{"compound": "stannite Cu2ZnSiTe4", "space_group": "I-42m", "system": "Cu-site Tb", "method": "HSE06", "remark": "further charges may be stable", "E_ZPL (electron capture, initial charge +1) [eV]": 0.60, "E_rel (e⁻ capture at q = +1) [eV]": 0.37, "average phonon energy for electron capture in charge state +1 [meV]": 16, "HR factor S, lower limit (e⁻ capture, charge state +1)": 24.0, "classical ΔEb for nonradiative electron capture at charge +1 [eV]": 0.04}
{"compound": "orthorhombic TmAgSe2", "space_group": "P2_12_12_1, #19", "system": "Ag_i", "method": "DD-RSH-CAM", "remark": "4f levels left out", "(+1/0) donor level above the valence band [eV]": 2.25, "(+1/0) donor level below the conduction band [eV]": 0.04}